Compound & System & Functional & Result \\
\hline
MoF$_5$ + HF abstraction channel of the gas-phase H + MoF$_6$ reaction & - & ωB97X-D3(BJ) & Hirshfeld charge q(Mo) in the first product 1.08 e; new H–F bond length in the second product 0.93 Å; MBO of the newly formed H–F bond in product 2 0.97 \\
gas-phase reaction MoOCl4 + Si(OSiH3)3 → MoOCl3 + SiCl(OSiH3)3 & second reactant: a molecular model of an E′ centre, which is a threefold Si with an unpaired electron; surface modeled: silica & ωB97X-D3(BJ) & Hirshfeld charge q(Mo) in the first product 0.76 e; new Si–Cl bond length in the second product 2.06 Å; MBO of the newly formed Si–Cl bond in product 2 1.12; Hirshfeld charge q(Si) at the reaction site of product 2 0.57 e \\